When rhombohedral W₄S₉ (R3m) is calculated with r2SCAN+D4, the shear modulus is 22 GPa and the Young's modulus is 55 GPa.
We ran PBEsol on tetragonal BeCo₂ (I4/mcm) and found that its shear modulus is 93 GPa and its Young's modulus is 242 GPa.
We ran r2SCAN on tetragonal silicon diselenide (I4̄2d) and found that its shear modulus is 17 GPa and its Young's modulus is 42 GPa.
We ran r2SCAN on hexagonal Be₃W₂Si (P6₃/mmc) and found that its shear modulus is 171 GPa and its Young's modulus is 414 GPa.
We ran r2SCAN+U on monoclinic V₂Fe₃CoO₁₀ (P2₁/c) and found that its shear modulus is 35 GPa and its Young's modulus is 95 GPa.
When triclinic SnPd₂S₁₂ (P1) is calculated with r2SCAN+rVV10, the shear modulus is 13 GPa and the Young's modulus is 34 GPa.
We ran LDA on gray As (R-3m) and found that its shear modulus is 42 GPa and its Young's modulus is 103 GPa. In the lab, it shows a Young's modulus of 75.8 GPa.
When monoclinic V₂TiC₃ (C2/m) is calculated with r2SCAN, the shear modulus is 220 GPa and the Young's modulus is 531 GPa.